1. orthorhombic Ca₃Pt₂Au (Cmmm): DFT (PBEsol) θD^el 222.6 K
2. monoclinic Sc₂Ge₂Te₅ (Cm), (010) face, t_film = 11.7 Å: hybrid DFT (HSE06) ionisation energy 5.3 eV
3. orthorhombic Y₃ScO₆ (Cmc2₁), point defect Sc_Y× (6-fold site), 40-atom host supercell: DD-RSH-CAM theoretical widest DOS gap near the Fermi level EF 6.927 eV, theoretical gap between the highest occupied and lowest unoccupied levels 6.927 eV
4. rhombohedral GaAl₆P₆As (R3m), point defect Fᵢ×, 42-atom host supercell: DFT (r2SCAN) maximum atomic displacement in the host lattice 0.352 angstrom
5. hexagonal lithium potassium sulfate (P6₃), point defect V_Li×, 42-atom host supercell: vdW-DF-C09 total magnetic moment per cell 0.991 μ_B, max. atomic spin moment ms 0.095 μ_B
6. gamma-tungsten trioxide: DD-PBE0 theoretical widest DOS gap near the Fermi level EF 2.914 eV, theoretical gap between the highest occupied and lowest unoccupied levels 2.914 eV [observed: band gap 2.8 eV (n-type)]
7. Rb2CaZn2S4 (C2/m): DFT (r2SCAN) a 15.34 angstrom, unit cell dimension b 3.997 angstrom, c-axis lattice parameter 7.808 angstrom
8. trigonal Tl₂TcF₆ (P3̄m1): DFT (PBEsol) (remark: doubtful: the average over energy may be far from the value at the Fermi level itself, and can even change the other way) DOS near EF (about ±0.4 eV) 0.924 states/eV per atom
9. trigonal SrCoAsO₆ (P312), point defect Coᵢ×, 27-atom host supercell: r²SCAN+rVV10 theoretical gap between the highest occupied and lowest unoccupied levels 0.560 eV
10. monoclinic La₄AuBr₅ (C2/m): DFT (r2SCAN) DOS near EF (about ±0.4 eV) 0.595 states/eV per atom
11. Ag8As (I4/mmm), Pt substituting for Ag (next to 11 Ag and 1 As), 1 in 24: DFT (PBEsol) ΔE_sub -0.1 eV
12. trigonal Sc₂TiB₆ (P3̄1m), point defect Hf_Sc, site fraction 1/12: hybrid DFT (HSE06) DOS near EF (about ±0.4 eV) 0.207 states/eV per atom
13. orthorhombic Al₆PAs₅ (C222), point defect Te_As (site 1 of 3), site fraction 1/10: hybrid DFT (HSE06) ΔE_sub 1.4 eV
14. cubic Ba₃PbO₅ (P4̄3m): hybrid DFT (HSE06) volume 21 Å³/atom
15. rhombohedral Zr₂Ti₃C₅ (R3̄m), point defect Ti_Zr×, 40-atom host supercell: DFT (r2SCAN) DOS near EF (about ±0.4 eV) 0.145 states/eV per atom
16. Rb6TaNbSe6Te2 (Cm): DFT (PBEsol) volume 37 Å³/atom
17. orthorhombic Co₈InGaAl₆ (Fmmm): DFT (PBEsol) volume 12 Å³/atom
18. BaYNO (Pca21), (100) surface, 10.7 Å film: DFT (r2SCAN) surface energy γ 0.9 J m-2
19. hexagonal Mg₃YZn₃ (P6₃/m): N12-SX theoretical VBM–CBM gap 0.0 eV
20. hexagonal La₅AgPb₃ (P6₃/mcm), point defect Ca_La (14-fold site), site fraction 1/20: DFT (r2SCAN) ΔE_sub 0.0 eV
21. tetragonal TiPt₈ (I4/mmm), point defect Ge_Pt (next to 11 Pt and 1 Ti), dopant: Ge, 4.17%: hybrid DFT (HSE06) DOS near EF (about ±0.4 eV) 0.556 states/eV per atom
22. tetragonal Sc₄RuAg (P4/mmm): DFT (r2SCAN) a 3.245 angstrom, c-axis lattice parameter 11.87 angstrom
23. tetragonal Sr₄IrPt₃Si₄ (I4̄2m): DFT (PBEsol) volume 23 Å³/atom
24. rhombohedral Rh₃In₄ (R3̄m), (0001) face, t_film = 7.2 Å: vdW-DF-cx DOS near EF (about ±0.2 eV) 0.601 states/eV per atom